DFT results

DFT-r2SCAN run on V2H2O (space group P-3m1), no spin finished: formation energy per atom = -0.82 eV atom⁻¹
r2SCAN+U+rVV10 run on SrFeScO4 (space group Pmn21) finished: formation energy per atom = -2.75 eV atom⁻¹
DFT-r2SCAN run on AgCuO2 (space group R3) finished: formation energy per atom = -0.43 eV atom⁻¹
DFT-HSE06 run on Li3TlO3 (space group P-31m) finished: formation energy per atom = -1.38 eV atom⁻¹
HSEsol run on LiSr2AlO4 (space group I-4) finished: formation energy per atom = -2.75 eV atom⁻¹
r2SCAN+rVV10 run on CsBaSbP6 (space group P21/m), no spin finished: formation energy per atom = -0.52 eV atom⁻¹
DFT-PBE run on Sc8Ni5Si7 (space group Amm2) finished: formation energy per atom = -0.84 eV atom⁻¹
DFT-PBE run on RbTaN2 (space group I-42d) finished: formation energy per atom = -0.90 eV atom⁻¹
DFT-r2SCAN run on CrTi3N3 (space group P4/mmm) finished: formation energy per atom = -1.61 eV atom⁻¹
r2SCAN+rVV10 run on Cs2Cd3SnAs4 (space group Ibam) finished: formation energy per atom = -0.45 eV atom⁻¹
DFT-r2SCAN run on Li2NbReAl2 (space group P4/nmm) finished: formation energy per atom = -0.25 eV atom⁻¹
DFT-r2SCAN run on UNF (space group P4/nmm) finished: formation energy per atom = -2.77 eV atom⁻¹
DFT-r2SCAN run on Na2Li5Cu2Cl11 (space group P-1) finished: formation energy per atom = -1.64 eV atom⁻¹
DFT-r2SCAN run on CsAsTeO6 (space group P6322) finished: formation energy per atom = -1.40 eV atom⁻¹
DFT-PBE run on YV2Si2 (space group I4/mmm) finished: formation energy per atom = -0.63 eV atom⁻¹
DFT-PBE run on Cs2O (space group I422) finished: formation energy per atom = -0.78 eV atom⁻¹ [measured: Cs2O (hexagonal, R-3m): formation enthalpy = -346 kJ/mol (298 K)]
DFT-r2SCAN run on Ti3NbAl2 (space group I4/mmm) finished: formation energy per atom = -0.33 eV atom⁻¹
r2SCAN+rVV10 run on YH2Cl (space group Cmcm) finished: formation energy per atom = -1.39 eV atom⁻¹
r2SCAN+rVV10 run on LiCu3Se3 (space group C2/m) finished: formation energy per atom = -0.41 eV atom⁻¹
DFT-r2SCAN run on LaAl (space group Cmcm), no spin finished: formation energy per atom = -0.41 eV atom⁻¹
r2SCAN+rVV10 run on TlC4F (space group P1) finished: formation energy per atom = -0.58 eV atom⁻¹
r2SCAN+U+rVV10 run on BaVHO2 (space group Cmcm) finished: formation energy per atom = -2.14 eV atom⁻¹
r2SCAN+rVV10 run on GdBi2I4Br (space group P21/m) finished: formation energy per atom = -1.02 eV atom⁻¹
DFT-r2SCAN run on CrIr3 (space group P63/mmc), no spin finished: formation energy per atom = -0.16 eV atom⁻¹